Calculated properties

| compound | symmetry | theory | DD-r²SCANH direct–fundamental gap difference Eg,dir − Eg [eV] |
|---|---|---|---|
| RhNbO4 | Imma | DD-r²SCANH with spin-orbit coupling | 0.03 |
| O4PtZn2 | Imma | DD-r²SCANH with spin-orbit coupling | 0.39 |
| NaMgPO4·H2O | Pmn2_1 | DD-r²SCANH | 0.02 |
| Ba2BiLaO6 | R-3 | DD-r²SCANH with spin-orbit coupling | 0.33 |
| SrP2O6 (strontium metaphosphate) | Cc | DD-r²SCANH with spin-orbit coupling | 0.06 |
| MgSe4Y2 | Fd-3m | DD-r²SCANH with spin-orbit coupling | 0.00 |
| MgO3Pt | R-3 | DD-r²SCANH with spin-orbit coupling | 0.08 |
| NaH4BO4 (sodium metaborate dihydrate) | Cc | DD-r²SCANH | 0.04 |
| Cs3HS2O8 | C2/m | DD-r²SCANH with spin-orbit coupling | 0.00 |
| Ca2I2Pd | P-3m1 | DD-r²SCANH with spin-orbit coupling | 0.09 |
| Bi2O5Sr2 | Pnma | DD-r²SCANH with spin-orbit coupling | 0.07 |
| GeLu2O5 | C2/c | DD-r²SCANH with spin-orbit coupling | 0.00 |
| AuBr2Rb | I-42m | DD-r²SCANH with spin-orbit coupling | 0.75 |
| TlTcO4 (thallium pertechnetate) | I4_1/amd | DD-r²SCANH with spin-orbit coupling | 0.00 |
| BrClHg | Pnma | DD-r²SCANH with spin-orbit coupling | 0.00 |
| PbZrF6 (lead hexafluorozirconate) | Cmme | DD-r²SCANH with spin-orbit coupling | 0.11 |